crystal & space group & system & theory & remark & surface formation energy [J/m^2] \\
\hline
(010) orthorhombic Ni5CuAl6 surface & Cmmm & 6.1 Å thick film & SevenNet-l3i5 (machine-learned potential) & - & 1.52 \\
Sb4S3Te3 & C2/m & (010) surface, 6.1 Å film & GGA-PBEsol & doubtful: it includes the strain energy of another functional's geometry & 0.58 \\
CdSe & Fm-3m & (110) surface, 16.0 Å film & GGA-PBEsol & - & 0.56 \\
(010) monoclinic ordered TiSi0.5Ge0.5 surface & C2/m & 9.1 Å thick film & MACE-MPA-0 (machine-learned potential) & - & 1.68 \\
Zn4S3Se & Cm & (010) surface, 3.8 Å film & LDA & doubtful: it includes the strain energy of another functional's geometry & 0.48 \\
HfSiC2 & R3m & (11-20) surface, 6.6 Å film & GGA-PBE & - & 1.51 \\
(11-20) rhombohedral NaMoO2 surface & R-3m & 8.5 Å thick film & PET-OMAD-S (machine-learned potential) & - & 1.01 \\
(11-20) trigonal GaAlNP surface & P3m1 & 3.5 Å thick film & WC & doubtful: it includes the strain energy of another functional's geometry & 0.57 \\
(110) CsCl-type CsH surface & - & 10.9 Å thick film & GGA-PBEsol & doubtful: it includes the strain energy of another functional's geometry & 0.19 \\
(11-20) trigonal Cd2PI surface & P3m1 & 6.5 Å thick film & PET-OMAD-S+D3(BJ) (machine-learned potential) & - & 0.49 \\
(110) L10 NiFe surface & - & 7.1 Å thick film & GGA-PBE & - & 2.37 \\
(001) MnP-type NiSi surface & - & 11.2 Å thick film & PET-OMAD-S (machine-learned potential) & - & 1.98 \\